HfSiO₄ (I4₁/amd), hafnium-site nickel (Ni_Hf), charge 0, spin 1, about C1 symmetry, nucleus: Si with 4 O at 1.61 to 1.64 Å, 3.58 Å from the atom with the most spin / HSE06 / ∫(ρ↑ − ρ↓) dV over the atom's Voronoi cell: 0.003 electrons / integrated s spin density inside the atomic PAW sphere: 0.001 electrons / spin-up minus spin-down p occupation in the atom's PAW sphere: 0.002 electrons / integrated d spin density inside the atomic PAW sphere: 0.001 electrons